Computed values

r²SCAN run on Sm2PdO4 [P21/c] (remark: 4f moments left out) finished: net moment = 0.0 μB/atom
r²SCAN run on tetragonal intermetallic SrAu₃Ga₄ [P4/mmm] finished: net moment = 0.0 μB/atom
HSE run on Ba3Ti4O9 [R-3m] finished: net moment = 0.0 μB/atom
r²SCAN run on HfZr5N6 [C2/m] finished: net moment = 0.0 μB/atom
r2SCAN+U+rVV10 run on orthorhombic CuMnVO₄ (copper manganese vanadium oxide) [Cmcm] finished: net moment = 0.0 μB/atom
r2SCAN+rVV10 run on orthorhombic AlPS₄ [P222] finished: net moment = 0.0 μB/atom
r2SCAN+rVV10 run on rhombohedral C₂O₆SrZn [R3̄] finished: net moment = 0.0 μB/atom
r2SCAN+U run on Ni2ZrO4 [Fd-3m] finished: net moment = 0.6 μB/atom
r²SCAN run on orthorhombic K₂NaGaP₂ (potassium sodium gallium phosphide) [Ibam] finished: net moment = 0.0 μB/atom
r²SCAN run on Mn5Fe3 [Cmmm] finished: net moment = 1.1 μB/atom
r²SCAN run on rock salt BN finished: net moment = 0.0 μB/atom
r²SCAN run on Mn4FeAl5 [P4/mmm] finished: net moment = 0.0 μB/atom
r2SCAN+rVV10 run on Cd8Te7S [F-43m] finished: net moment = 0.0 μB/atom
r²SCAN run on hexagonal La₂Mn₃Cu₉Sb₇ (lanthanum manganese copper antimonide) [P6̄] (remark: the magnetic order is undecided) finished: net moment = 0.2 μB/atom
r²SCAN run on orthorhombic CdGa₂O₄ (cadmium gallium oxide) [Imma] finished: net moment = 0.0 μB/atom
r²SCAN run on AgCu3Se3 [R-3] finished: net moment = 0.0 μB/atom
r²SCAN run on ZrTi2Al5 [I4/mmm] finished: net moment = 0.0 μB/atom
r2SCAN+rVV10 run on orthorhombic B₃NaS₅ [Pna2₁] finished: net moment = 0.0 μB/atom
r2SCAN+U run on tetragonal BiFeO₄ (bismuth iron oxide) [I4₁md] finished: net moment = 0.0 μB/atom
r²SCAN run on orthorhombic intermetallic Ru₃PdGa₄ [Pmmm] finished: net moment = 0.0 μB/atom
optB86b-vdW run on TiSe3 [P21/m] finished: net moment = 0.0 μB/atom
r²SCAN run on orthorhombic Tb₄CdS₂ (terbium cadmium sulfide) [Cmcm] (remark: 4f moments left out; the magnetic order is undecided) finished: net moment = 0.1 μB/atom
r²SCAN run on trigonal CoV₂F₉ (cobalt vanadium fluoride) [P3̄m1] finished: net moment = 0.0 μB/atom
r²SCAN run on orthorhombic La₃InO₆ (lanthanum indium oxide) [Cmc2₁] finished: net moment = 0.0 μB/atom